Simulation summary

Al₂GaFe₅ in P4/mmm, #123 by DFT-r2SCAN → E_f 0.0 eV/atom
Cd₂Mg₂TeSe₃ in C2, #5 by DFT-r2SCAN → ε_∞ (r2SCAN) 5.40
Al₂PdLi in Fm3̄m, #225 by DFT-r2SCAN → theoretical density 4.99 g cm⁻³, E_hull (compound itself excluded from the hull) -24 meV/atom, cohesive energy E_c 3.87 eV/atom, total density of states (TDOS) at E_F 0.22 per eV per atom
Y3Ge3Si2 in Fdd2 by DFT-r2SCAN → ρλ product 30.2 10⁻¹⁶ Ω m², best-axis resistivity scaling figure of merit ρ_0 × λ 20.5 10⁻¹⁶ Ω m², resistivity times electron mean free path along the axis where the product is largest 46.2 10⁻¹⁶ Ω m², transport spin polarization (negative if minority spins dominate) 0.00 %
Zr₃GeO₈ in I4̄2m, #121 by DFT-r2SCAN → ε_∞ (r2SCAN) 4.78
Sc₈CN₃ in R3̄m, #166 by phonons alone in r2SCAN, at 300 K → electronic mean free path ℓ at T = 300 K from r²SCAN, with any spin–orbit coupling correction included 6.2 nm, phonon contribution to the electrical resistivity at 300 K at the r2SCAN level, with any spin-orbit coupling (SOC) correction included 26.44 μΩ·cm
VCuO₃ in P1̄, #2, temperature: 600, bands: hse06, carriers: electrons, doping: 19 by AMSET without the carriers' screening of phonons (r2SCAN's bands fitted to HSE06's, with spin-orbit coupling) → AMSET-predicted Seebeck coefficient α at 600 K for 10¹⁹ cm⁻³ electron doping -576 uV/K, maximum n-type power factor at 600 K (AMSET) 2.0 μW/(cm K²), n-type PF_max at 600 K (AMSET, best axis) 3.1 μW/(cm K²), AMSET peak σS² along the most favourable axis divided by σS² along the least favourable axis at equal n-type doping and 600 K 2.6, peak n-type ZT at 600 K with an assumed lattice thermal conductivity 0.12
Sr5Si2Bi in I4/mcm by r2SCAN+rVV10 → modulus of rigidity (G) 27 GPa, Young's modulus E 64 GPa
Ni₃Ca in R3̄m, #166 by revTPSS (remark: the magnetic order is undecided) → magnetization M 0.2 μB per atom
Hg₅Te₄S in P3m1, #156 by r2SCAN+rVV10 → computed energy band gap 0.0 eV
Ca2PBr in R-3m, (0001) surface by r2SCAN+rVV10 → valence band maximum below the vacuum level 4.8 eV
AlV₂ in I4/mmm, #139 by DFT-r2SCAN → E_f -0.2 eV/atom
Sr₃Ba₃Sb₂N₂ in P6₃/mmc, #194 by DFT-r2SCAN → theoretical density 5.15 g cm⁻³, E_hull (compound itself excluded from the hull) 13 meV/atom, cohesive energy E_c 3.71 eV/atom
PtMgLa₂O₆ in P2₁/c, #14, temperature: 900, carriers: electrons, doping: 19 by DFT-r2SCAN → AMSET electron mobility along the second-best axis at 900 K 0.0 cm²/(V s), polar optical phonon (POP) fraction of intrinsic electron scattering at 900 K 94 %, 1/τ_POP (electrons, pure crystal, 900 K) 1111.2 per ps, electron mobility at n = 10¹⁹ cm⁻³ and 900 K (AMSET) 0.0 cm²/(V s), σ (AMSET, n_e = 10¹⁹ cm⁻³, T = 900 K) 1 S/cm, n-type PF_max at 900 K (AMSET, best axis) 2.7 μW/(cm K²)
Zn₂HgSe₃ in Cc, #9 by ensemble Monte Carlo (on r2SCAN's valleys corrected by HSE06) → percentage fall in electron velocity from its maximum on doubling the field 33 %, peak electron drift velocity 1.85 10⁷ cm/s, field required for 90% of maximum electron velocity 15 kV/cm, MC-simulated electron mobility μ_n along the applied field 1200 cm²/(V s), electric field at peak electron drift velocity 19 kV/cm, ensemble-averaged electron energy at a field strength of 100 kV/cm 1.194 eV
ZrCuSiAs-type LaZnAsO in P4/nmm by DFT-r2SCAN → lattice thermal conductivity along the most conductive direction at 300 K (BTE, r2SCAN) 7.63 W/(m K), relative increase in r²SCAN κ_lat at T = 300 K on removing phonon-isotope scattering 0.7 %